Calculated properties

Task: estimate the RPBE-D3//r2SCAN+rVV10 result for Hf(NEtMe)4 adsorbed on α-quartz SiO2(0001) with 9.7 geminal silanols per nm² (coverage 0.70 per nm², intact) (remark: the same calculation in r2SCAN+rVV10 missed its lab check; at best metastable, as a reacted form is lower in r2SCAN+rVV10).
Answer: energy of adsorption, negative when adsorption is favorable -0.72 eV

Task: estimate the r2SCAN meta-GGA result for an O atom (bonded to 1 In and 2 Ga; 2.97 Å from the defect) at an O vacancy holding two H (charge +2; as one H on metal and a hydroxyl; the missing O was bonded to 1 In and 2 Ga; nearest metals Ga at 1.7 Å, In at 2.2 Å, Ga at 2.5 Å, Zn at 3.0 Å and Ga at 3.5 Å) in a-InGaZnO4 (low density, 5.53 g/cc) (remark: such values missed their lab check; a learned potential made the glass).
Answer: ¹⁷O NMR quadrupolar coupling parameter C_Q 3.81 MHz and quadrupolar asymmetry parameter ηQ 0.66